First-principles data

[BEEF-vdW on rescaled rev-vdW-DF2 geometries] Mg_Ru defect 4.2 Å below the Ru(0001) surface (remark: the same calculation in rev-vdW-DF2 missed its lab check on pure metals): E_f(Mg_Ru) with respect to solid Mg and Ru = 0.57 eV
[r2SCAN] low-density amorphous structure of InGaZnO4 at 5.24 grams per cubic centimetre, Zn atom (bonded to 3 O and 1 H; to 4 O without the defect; 1.73 Å from the defect) at an O vacancy holding one H (charge +1; as H on metal; the missing O was bonded to 1 In, 1 Ga and 1 Zn; nearest metals Ga at 1.6 Å, Zn at 2.1 Å, In at 2.5 Å, Zn at 3.0 Å and In at 3.6 Å) (remark: not checked against measurements; a learned potential made the glass; without the cell's charged background, about 0.2 eV higher per unit of positive charge; with the core hole its sign may differ): Zn 1s XPS binding energy shift (initial-state approximation) referenced to the mean of all Zn sites in the defect-free film = 0.64 eV, initial-state contribution to the Zn 1s binding energy shift, referenced to the same atom with no defect present = 0.87 eV